Y2AuGe [P21/m] by r²SCAN => number of electrons in occupied 4p states per Ge atom 3.4, occupied Ge 4p band center relative to the Fermi level -2.29 eV
Ga$_5$ZnCo$_4$ [P4/mmm] by r²SCAN => number of electrons in occupied 4p states per Ga atom 2.4, occupied Ga 4p band center relative to the Fermi level -4.71 eV
CoSbF5 [C2/c] by r2SCAN+U => number of electrons in occupied 3d states per Co atom 7.1, DOS-weighted average of E − E$_{VBM}$ over occupied Co 3d states -2.22 eV, number of electrons in occupied 5s states per Sb atom 1.7, DOS-weighted average of E − E$_{VBM}$ over occupied Sb 5s states -5.86 eV, number of electrons in occupied 5p states per Sb atom 1.1, DOS-weighted average of E − E$_{VBM}$ over occupied Sb 5p states -4.72 eV
SnInP$_{14}$ [Pnma] by r²SCAN => number of electrons in occupied 5p states per Sn atom 2.0, occupied Sn 5p band center relative to the Fermi level -4.36 eV, number of electrons in occupied 3p states per P atom 3.4, occupied P 3p band center relative to the Fermi level -5.41 eV
Ti5Sn3As [P63/mcm] by r²SCAN => number of electrons in occupied 4s states per As atom 1.6, occupied As 4s band center relative to the Fermi level -12.21 eV, number of electrons in occupied 4p states per As atom 3.7, occupied As 4p band center relative to the Fermi level -4.41 eV
tetragonal europium titanate by r²SCAN => number of electrons in occupied 5d states per Eu atom 0.9, occupied Eu 5d band center relative to the Fermi level -5.50 eV, number of electrons in occupied 4f states per Eu atom 6.8, occupied Eu 4f band center relative to the Fermi level -0.22 eV, number of electrons in occupied 3d states per Ti atom 2.0, occupied Ti 3d band center relative to the Fermi level -5.78 eV
MnCaRb$_2$F$_6$ [Fm$\bar{3}$m] by r2SCAN+U => number of electrons in occupied 4p states per Rb atom 6.0, DOS-weighted average of E − E$_{VBM}$ over occupied Rb 4p states -9.95 eV, number of electrons in occupied 3d states per Mn atom 5.1, DOS-weighted average of E − E$_{VBM}$ over occupied Mn 3d states -1.67 eV, number of electrons in occupied 2p states per F atom 5.8, DOS-weighted average of E − E$_{VBM}$ over occupied F 2p states -3.99 eV
IrLa$_4$TeS$_2$ [P2/m] by r2SCAN+rVV10 => number of electrons in occupied 5d states per La atom 2.1, occupied La 5d band center relative to the Fermi level -2.89 eV, number of electrons in occupied 4f states per La atom 0.2, occupied La 4f band center relative to the Fermi level -2.42 eV, number of electrons in occupied 5d states per Ir atom 8.0, occupied Ir 5d band center relative to the Fermi level -2.40 eV
Ga$_6$Rh [C2/c] by r²SCAN => number of electrons in occupied 4d states per Rh atom 8.4, occupied Rh 4d band center relative to the Fermi level -3.20 eV, number of electrons in occupied 4s states per Ga atom 1.1, occupied Ga 4s band center relative to the Fermi level -6.19 eV, number of electrons in occupied 4p states per Ga atom 1.9, occupied Ga 4p band center relative to the Fermi level -4.42 eV
Cs3AgCo2Br8 [P-3m1] by r2SCAN+U+rVV10 => number of electrons in occupied 4p states per Br atom 5.6, DOS-weighted average of E − E$_{VBM}$ over occupied Br 4p states -1.76 eV
NbTaGe$_4$ [C2/m] by r²SCAN => number of electrons in occupied 4p states per Ge atom 2.6, occupied Ge 4p band center relative to the Fermi level -3.46 eV
TlSmGeS4 [P21/m] by r2SCAN+rVV10 => number of electrons in occupied 4p states per Ge atom 2.2, number of electrons in occupied 3p states per S atom 4.6, DOS-weighted average of E − E$_{VBM}$ over occupied S 3p states -1.98 eV
Pd4Au3Bi2 [C2/m] by r²SCAN => number of electrons in occupied 4d states per Pd atom 9.4, occupied Pd 4d band center relative to the Fermi level -2.69 eV, number of electrons in occupied 5d states per Au atom 9.7, occupied Au 5d band center relative to the Fermi level -4.33 eV, number of electrons in occupied 6s states per Bi atom 1.8, occupied Bi 6s band center relative to the Fermi level -11.18 eV
Fe3Rh4Ir2 [C2/m] by r²SCAN => number of electrons in occupied 3d states per Fe atom 6.5, occupied Fe 3d band center relative to the Fermi level -3.45 eV, number of electrons in occupied 4d states per Rh atom 8.3, occupied Rh 4d band center relative to the Fermi level -2.99 eV, number of electrons in occupied 5d states per Ir atom 7.9, occupied Ir 5d band center relative to the Fermi level -3.57 eV
GaZrY [P4/nmm] by r²SCAN => number of electrons in occupied 4d states per Y atom 1.9, occupied Y 4d band center relative to the Fermi level -1.38 eV, number of electrons in occupied 4d states per Zr atom 3.1, occupied Zr 4d band center relative to the Fermi level -1.24 eV, number of electrons in occupied 4s states per Ga atom 1.2, occupied Ga 4s band center relative to the Fermi level -6.20 eV
CeLaO$_2$Se [P3m1] by r²SCAN => number of electrons in occupied 5d states per La atom 1.3, DOS-weighted average of E − E$_{VBM}$ over occupied La 5d states -4.58 eV, number of electrons in occupied 4f states per La atom 0.2, DOS-weighted average of E − E$_{VBM}$ over occupied La 4f states -3.78 eV, number of electrons in occupied 5d states per Ce atom 1.3, DOS-weighted average of E − E$_{VBM}$ over occupied Ce 5d states -4.55 eV
Co$_6$OF$_{11}$ [P1] by r2SCAN+U => number of electrons in occupied 3d states per Co atom 7.1, DOS-weighted average of E − E$_{VBM}$ over occupied Co 3d states -2.64 eV, number of electrons in occupied 2p states per O atom 5.0, DOS-weighted average of E − E$_{VBM}$ over occupied O 2p states -2.72 eV, number of electrons in occupied 2p states per F atom 5.7, DOS-weighted average of E − E$_{VBM}$ over occupied F 2p states -4.42 eV
Sr5Al2F16 [Ccce] by r²SCAN => number of electrons in occupied 3p states per Al atom 0.5, DOS-weighted average of E − E$_{VBM}$ over occupied Al 3p states -2.89 eV, number of electrons in occupied 2p states per F atom 5.7, DOS-weighted average of E − E$_{VBM}$ over occupied F 2p states -1.29 eV
C$_{11}$H$_{13}$NO$_2$ [C2] by r2SCAN+rVV10 => number of electrons in occupied 2p states per N atom 3.5, DOS-weighted average of E − E$_{VBM}$ over occupied N 2p states -4.12 eV
AgBSe$_2$ [P$\bar{1}$] by r2SCAN+rVV10 => number of electrons in occupied 4d states per Ag atom 9.8, DOS-weighted average of E − E$_{VBM}$ over occupied Ag 4d states -3.37 eV, number of electrons in occupied 2p states per B atom 2.3, number of electrons in occupied 4p states per Se atom 4.3, DOS-weighted average of E − E$_{VBM}$ over occupied Se 4p states -2.52 eV
Pt$_2$VNb [P4/mmm] by r²SCAN => number of electrons in occupied 4d states per Nb atom 4.3, occupied Nb 4d band center relative to the Fermi level -2.81 eV, number of electrons in occupied 3d states per V atom 3.9, occupied V 3d band center relative to the Fermi level -1.69 eV, number of electrons in occupied 5d states per Pt atom 8.8, occupied Pt 5d band center relative to the Fermi level -4.38 eV
Mn$_{23}$Lu$_6$ [Fm$\bar{3}$m] by r²SCAN => number of electrons in occupied 5d states per Lu atom 2.3, occupied Lu 5d band center relative to the Fermi level -2.14 eV, number of electrons in occupied 4f states per Lu atom 14, occupied Lu 4f band center relative to the Fermi level -5.08 eV, number of electrons in occupied 3d states per Mn atom 5.6, occupied Mn 3d band center relative to the Fermi level -3.04 eV
KNaLi$_2$S$_2$O$_8$ [P2$_1$2$_1$2$_1$] by r²SCAN => number of electrons in occupied 3p states per K atom 6.0, DOS-weighted average of E − E$_{VBM}$ over occupied K 3p states -11.03 eV, number of electrons in occupied 3p states per S atom 1.2, DOS-weighted average of E − E$_{VBM}$ over occupied S 3p states -5.95 eV, number of electrons in occupied 2p states per O atom 5.0, DOS-weighted average of E − E$_{VBM}$ over occupied O 2p states -2.63 eV
BiAu$_2$Y$_5$ [I4/mcm] by r²SCAN => number of electrons in occupied 6p states per Bi atom 3.9, occupied Bi 6p band center relative to the Fermi level -2.91 eV